Simulation summary

Task: estimate the rev-vdW-DF2 result for one Pt dopant at a first-layer Mo lattice site of the Mo(100) slab.
Answer: z(Pt) − z(top atoms of clean surface) -0.03 Å, off-center displacement of Pt 0.22 Å, r(Pt–nearest Mo) 2.68 Å, Pt Bader charge -1.02 e and maximal displacement magnitude among host atoms 0.28 Å

Task: estimate the transition-state theory on ωB97M-V//r²SCAN+rVV10 result for the reaction Hf(NMe2)4 → Hf(NMe2)3* + NMe2* (with further changes of bonds; Hf(NMe2)4 = tetrakis(dimethylamido)hafnium) on (-111) facet of monoclinic HfO2 bearing 2.3 terminal and 2.3 bridging hydroxyl (OH) groups per square nanometer (1.31 nm² cell, gas at 10 Pa) (remark: r2SCAN+rVV10 missed its lab check on sticking probabilities; with estimated vibrations).
Answer: log10 of the surface reaction rate constant relative to the adsorbed state, k in s⁻¹, T = 250 °C 5.1

Q: What does r²SCAN ΔSCF on r²SCAN+rVV10 geometries give for a surface Si atom (bonded to 3 O, and to F of the adsorbate; 1.5 Å below the adsorbate-free surface's top heavy atom) beside reacted SiF4 (split into F3Si (on O) and F (on Si)) on dried amorphous SiO2, with strained, exposed Si and 1.4 free OH per nm² (coverage 0.69 per nm²) (remark: its lab check passed, but had no case like this; one small patch, and a learned potential made the glass; the surface is metastable, as it has a lower form; other products may be lower)?
A: The Si 2p3/2 BE (vs. E_vac of the adsorbate-free surface, one-point calibration to experiment) is 109.38 eV, the EB(Si 2p3/2) − EB(substrate Si 2p3/2) is 0.57 eV, the initial-state component of the Si 2p3/2 binding energy shift with respect to the substrate line is 0.26 eV and the final-state component of the Si 2p3/2 CLS (referenced to the substrate line) is 0.31 eV.

Q: What does rev-vdW-DF2 give for cyclo[C(CH(CH3)2)CHCHC(CH2)CHCH]/Ru(0001) adsorption system?
A: The net atoms-in-molecules (AIM) charge of the adsorbate is -0.46 e, the work-function difference between the surface with and without the adsorbate, one adsorbate per 1.59 nm² is -0.91 eV and the highest-frequency harmonic mode of the adsorbate is 3063 1/cm.

Q: What does r2SCAN give for an Y interstitial (Y_i) in Si (net spin 2 μB at charge +1 and 3 μB at charge 0) (remark: the spin is unsure; such energies were too low in their lab check)?
A: The vertical transition energy for radiative electron capture, initial charge state +1 is 0.12 eV, the vertical excitation energy from the defect level to the CBM, initial charge state 0 is 0.21 eV, the classical (Franck-Condon) emission energy for radiative hole capture at charge 0 is 0.56 eV and the vertical photoionisation energy for hole release from charge state +1 is 0.65 eV.

Q: What does r²SCAN-D4/SMD//B3LYP-D4 give for the aqueous oxidation of the Ge-Si bond of GeH-Si at a corner of a ten-atom cage cut from silicon and capped with H, as on a (111) face, with Si elsewhere (a cluster model of SiGe) by H2O2 (3 further explicit waters, etchant at 1 mol/L, multistep oxidation) (remark: this method missed its lab check; the change with temperature is unreliable; ωB97M-V's barriers for Ge and SiGe are far above those from measured etch rates)?
A: The log10 of the reaction rate per bond in 1/s from the Eyring equation at 80 °C with 1 M etchant is -0.7.

Q: What does B3LYP-D4/C-PCM give for the first transition structure for H3O⁺-assisted scission of the Si-O bond of Si(OH)F2-OSiH3, a molecular model of SiO2, by H3PO4 in water (3 further explicit waters, etchant at 1 mol/L, its parts already together, associative path; at this point: Si-O forms)?
A: The Si–O distance to the leaving group is 1.611 Å, the unsigned wavenumber of the imaginary mode is 144 1/cm, the Si-O distance (forming bond) is 2.223 Å and the forming bond–leaving group bond angle is 83 °.

Q: What does LDA give for wz-AlN:B,Lu with 16.7% B and 16.7% Lu as percentages of all cation sites (stress-free, one quasi-random Al32B8Lu8N48 cell) (remark: the same calculation in r2SCAN+rVV10 missed its lab check)?
A: The electromechanical coupling coefficient k_t² is 13.3 %.

Task: estimate the r²SCAN on HSE06 geometries result for the As–H complex (As_Si–H_i) in 4H-SiC (4H polytype, charge +1, spin 1/2, on the quasi-cubic site of Si, about Cs symmetry, nucleus: Si with 4 C at 1.87 to 1.88 Å and 1 H at 2.10 Å, 3.23 Å from the atom with the most spin, mean of 2 alike) (remark: this charge is never the stable one; the isotropic part lacks core polarization).
Answer: ²⁹Si isotropic hf coupling (Axx + Ayy + Azz)/3 -34.4 MHz and anisotropic ²⁹Si hyperfine constant b (A∥ = a + 2b) -1.16 MHz

Q: What does r2SCAN give for a substitutional Cr impurity at the Ga site (Cr_Ga) in InGaZnO4 [P2/m] (with its cations ordered, in its lowest form at each charge) (remark: the supercell may bias an open shell's anisotropy; not checked against measurements)?
A: The lowest eigenvalue of the elastic dipole tensor in charge state 0 (positive for lattice expansion) is -0.6 eV, the second-largest principal component of the elastic dipole tensor for charge state 0 (positive if the defect expands the lattice) is 0.0 eV and the highest principal component of the elastic dipole tensor, P_max (charge state 0, positive for expansion of the host) is 4.2 eV.

Task: estimate the HSE06 result for a Si vacancy (V_Si) in beta-Si3N4 (in its lowest form at each charge) (remark: the supercell may bias an open shell's anisotropy; not checked against measurements).
Answer: thermodynamic transition level ε(-1/-2) relative to the valence band maximum at a hydrostatic volumetric strain of -1.5% 1.676 eV, thermodynamic transition level ε(-1/-2) relative to the valence band maximum at a hydrostatic volumetric strain of +1.5% 1.665 eV, (-1/-2) charge transition level above the VBM at -2% biaxial strain in the (001) plane 1.606 eV, (-1/-2) charge transition level above the VBM at +2% biaxial strain in the (001) plane 1.728 eV, Fermi level above EV at which the stable charge state changes between -1 and -2, for the lowest-energy defect orientation at -1% strain under uniaxial stress along [100] 1.680 eV and Fermi level above EV at which the stable charge state changes between -1 and -2, for the lowest-energy defect orientation at +1% strain under uniaxial stress along [100] 1.688 eV

Task: estimate the DD-PBE0 result for the F-for-O substitution in amorphous In-Zn oxide with 5 In to every 1 Zn (at an O site originally bonded to In at 2.08 Å, In at 2.17 Å, In at 2.28 Å, In at 2.29 Å) (remark: a learned potential made the glass; not checked against measurements; one site in one model).
Answer: energy change on filling the oxygen vacancy from ½F2 (charge +2 before and +1 after, Fermi level at the conduction band edge, negative if favourable) -3.17 eV

Q: What does RPBE on rescaled r²SCAN geometries give for the Mo-H pair (Mo on Cu's site and interstitial H) in Cu [Fm-3m] (108-site supercell) (remark: not checked against measurements; only an order of magnitude, with no vibrational entropy)?
A: The base-10 logarithm of the mass-action constant for pair formation at 100 °C (dilute solution, concentrations per host atom) is 4.4 and the base-10 logarithm of the mass-action constant for pair formation at 400 °C (dilute solution, concentrations per host atom) is 2.9.

Task: estimate the PBEsol result for P42/nmc tetragonal Hf0.5Zr0.5O2, Mg on 9.38% of cation sites, compensating O vacancies on 4.69% of O sites (stress-free, one quasi-random Zr15Hf14Mg3O61 cell) (remark: not checked against measurements).
Answer: average ion-clamped dielectric constant ε∞ 5.15

Task: estimate the PBEsol result for Zn/La co-doped SrTiO3 perovskite (1 Zn replacing Ti and 2 La replacing Sr per 8 f.u.) (lowest arrangement found, stress-free, space group P1, pseudocubic axes a ≤ b ≤ c) (remark: the same calculation in r2SCAN+rVV10 missed its lab check; the cell is polar, so this may be a frozen ferroelectric's response; omits the quantum motion that keeps real SrTiO3 non-polar).
Answer: frequency of the a-polarised soft phonon 129 1/cm, ω_soft (E ∥ b) 95 1/cm, wavenumber of the soft transverse optical phonon polarised along c 63 1/cm, relative weight of the soft mode in the phonon part of the permittivity (E ∥ a) 0.23, b-axis soft-mode contribution normalized to the b-axis ionic dielectric constant 0.19 and proportion of the ionic dielectric response along c arising from the soft phonon 0.11

Task: estimate the r2SCAN result for a substitutional Ta impurity at the Al site (Ta_Al) in YAl3N4 [Cm] (an ordered alloy, on the 2a site with 4 N neighbours at a mean 1.95 Å).
Answer: Bader charge of the Ta atom in charge state +2 2.49 e, Bader charge of the Ta atom in charge state +1 2.13 e and Bader charge of the Ta atom in charge state 0 1.76 e

Task: estimate the RPBE//rev-vdW-DF2 result for surface-bound Al(CH3CH(CH3)O)Cl2 on the (110) facet of gamma-phase TiAl terminated by aluminum atoms (remark: the same calculation in rev-vdW-DF2 missed its lab check).
Answer: energy of adsorption (negative = exothermic) -1.48 eV and ΔEf (vs. Al(s), CH4(g), H2O(g), HCl(g), H2(g)) -1.48 eV

Task: estimate the G0W0 from r²SCAN + r²SCAN+rVV10 relaxation energies result for Ce on Mo's site in 2H-MoS2 [P63/mmc] (remark: less sure for a partly filled d or f shell; not converged with the cell's size; not checked against measurements).
Answer: ε(−/2−) − Ev 0.78 eV

Task: estimate the rev-vdW-DF2 result for Ru(cyclo[CCHCHCHCHCH]) adsorbed on Ru/Si-terminated CsCl-type RuSi(110).
Answer: shortest Ru–Si bond length between adsorbate and surface 2.37 Å, shortest ruthenium-ruthenium bond from adsorbate to surface 2.77 Å, shortest C–Ru bond length between adsorbate and surface 2.12 Å, longest Ru-C bond length in the adsorbate 2.34 Å and longest carbon-carbon bond length in the adsorbate 1.45 Å

Q: What does transition-state theory on rev-vdW-DF2//r²SCAN+rVV10 give for the reaction Mo(CO)6 → Mo(CO)5* + CO at a full inhibitor layer of 1,2,4-triazole (bound by triazole + OH* → C2H2N3* + H2O; 2.7 per nm²), less one molecule per cell, on amorphous Al2O3 surface bearing 7.2 OH groups per nm² (1.11 nm² cell, gas at 10 Pa) (remark: not checked against measurements; one patch of a glass that a learned potential made; the slab has a lower form; with estimated vibrations)?
A: The activation energy for reaction out of the adsorbed state from the Arrhenius equation at 250 °C is 1.22 eV, the log10 of the surface reaction rate constant relative to the adsorbed state, k in s⁻¹, T = 250 °C is 0.6, the log10 of the reverse rate constant in s⁻¹ at 250 °C is 7.8 and the log10 of the reaction probability at 250 °C is -12.4.

Q: What does r²SCAN-D4/SMD//B3LYP-D4 give for the aqueous cleavage of the Si-O bond of Si(CH2Cl)(OH)2-OSiH3 (a cluster model of a low-k film or a silane's monolayer) by H3PO4 (3 further explicit waters, etchant at 1 mol/L, associative path) (remark: this method missed its lab check)?
A: The G_rel of the reactant complex (RC) at 25 °C, with the infinitely separated reactants set to zero is 11.1 kJ mol⁻¹, the ΔG_TS1 relative to the sum of the isolated reactants (Si–O bond making, T = 25 °C) is 51.1 kJ mol⁻¹, the ΔGIM relative to the sum of the isolated reactants (adduct intermediate, T = 25 °C) is 43.6 kJ mol⁻¹, the G_rel of transition state 2 (H transfer and Si–O bond rupture, 25 °C, zero at the isolated reactants) is 66.9 kJ mol⁻¹ and the ΔGPC relative to isolated reactants (T = 25 °C) is 20.1 kJ mol⁻¹.

Q: What does r2SCAN give for the C–F complex (C_O–F_O) in monoclinic ZrO2 [P21/c] (charge -1, on the O site with 4 Zr at 2.15 to 2.27 Å and the O site with 3 Zr at 2.05 to 2.16 Å)?
A: The Bader partial charge q on one oxygen atom lying 4.9 Å from the defect center is -1.30 e.

Task: estimate the ωB97M-V//r²SCAN+rVV10 result for O3 on the Ge(100)-(2×1):H surface, one H on every dimer atom (coverage 0.78 per nm², intact) (remark: not checked against measurements; at best metastable, as a reacted form is lower in r2SCAN+rVV10; a bond of the surface opens).
Answer: adsorption energy, defined as E(adsorbate/surface) − E(surface) − E(free adsorbate) -2.45 eV

Task: estimate the optB88-vdW//r²SCAN+rVV10 result for the reaction [C2H3O2]* + MoCp2H2 → H* + [C2H3O2]MoH(C5H5)2* (MoCp2H2 = bis(cyclopentadienyl)dihydridomolybdenum) at a full inhibitor layer of acetic acid (bound by AcOH → C2H3O2* + ½ H2; 7.4 per nm²), less one molecule per cell, on bare tungsten(110) (1.48 nm² cell) (remark: not checked against measurements; from a constrained structure, not a true saddle).
Answer: transition-state energy referenced to the reactants at infinite separation 7.12 eV and activation energy from the adsorbed state 7.67 eV